Simulation summary

Within DFT (PBEsol), BiCa (space group P4/mmm, No. 123) is found to have an atomic volume of 29.7 Å³/atom.